1. wurtzite boron antimonide: PET-OMAD-S (machine-learned potential) mean atomic volume 17.8 Å³/atom
2. BaCaBi2O4I2 (Amm2), ε_biax = +1% in the (001) plane: SevenNet-0 (machine-learned potential) mean atomic volume 24.7 Å³/atom
3. LaZnSi (P63/mmc): PBEsol mean atomic volume 21.7 Å³/atom
4. CaSb2SnO6 (R3): PBEsol mean atomic volume 15.7 Å³/atom